At the r²SCAN level, the (100) surface of Nb₂V₅CrBeB₄ (P4/mcc) (nonmagnetic calculation) shows an E_vac − EF of 4.0 eV. According to r2SCAN+rVV10, CuAuSe (C222) has a cell volume per atom of 21 Å³ per atom. According to r²SCAN, CdZn₂S₃ (Cc) has a bulk modulus B of 72 GPa. According to r²SCAN, TiGeRuO6 (P21/c) has a calculated bandgap of 0.2 eV. At the r²SCAN level, KTlBiF6 (Cmmm) shows a ΔEf of -2.5 eV/atom. According to r²SCAN, LiCu₂NbS₄ (I4̄) has a ΔEf of -0.9 eV/atom. According to r2SCAN+rVV10, MnFeSnSe₃ (P1̄) has a cell volume per atom of 23 Å³ per atom. At the r²SCAN level, Ti₇Ru₄Os₅Sb₄ (R3m) shows a cell volume per atom of 16 Å³ per atom. According to r2SCAN+rVV10, SnIr₂O₆ (Pnnm) has a ΔEf of -1.3 eV/atom. According to r²SCAN, VAl₄C₄ (P2₁/m) has a calculated bandgap of 0.0 eV. At the r²SCAN level, the (212) surface of Mn₂Pd₂B (P4/mmm) shows an E_surf of 1.1 J m-2. According to r²SCAN, the (111) surface of TiW₂Fe (Fm3̄m) has an E_surf of 2.7 J m-2. According to r²SCAN, the (101̄0) surface of Fe₃Co₄B₃ (P6₃mc) has an E_surf of 2.6 J m-2. According to r²SCAN, LaIn2 (Imma) has a cell volume per atom of 28 Å³ per atom. At the r2SCAN+U+rVV10 level, V2OCl4 (P2) shows a cell volume per atom of 21 Å³ per atom. According to r²SCAN, PdCuC (P6₃/mmc) has a cell volume per atom of 12 Å³ per atom. At the r²SCAN level, Mo₇Si₃ (Cmmm) shows a net magnetic moment μ of 0.0 μB per atom. At the r2SCAN+rVV10 fit to orders level, CrSeBr (P3̄m1) shows a magnon bandwidth from energy mapping of 142 meV, a Curie–Weiss temperature ΘCW from exchange parameters fitted to magnetic orderings of 569 K and a mean-field magnetic ordering temperature from energy mapping of 569 K. According to r2SCAN+U, Y₂NiSiO₆ (P2₁/c) has a theoretical density of 4.58 g/cm³ and an energy relative to competing phases of 87 meV/atom. At the r2SCAN+U+rVV10 level, BiCuNi₂O₆ (Ibca) shows a ΔEf of -1.0 eV/atom. According to r2SCAN+U, SrFeVO₅ (C2/c) has a theoretical density of 4.36 g/cm³. According to r²SCAN, the (101̄4) surface of CsRbK₄P₂ (R3̄m) has an E_surf of 0.3 J m-2. According to r2SCAN+rVV10, FeGeTe₃ (R3̄) has a ΔEf of 0.0 eV/atom. At the r²SCAN level, SrO₂ (Immm) shows a theoretical density of 4.36 g/cm³, an energy relative to competing phases of 23 meV/atom and an atomisation energy per atom of 4.57 eV/atom. Experiment gives SrO2 (tetragonal, I4/mmm) a density of 4.78 g/cm³ (298 K).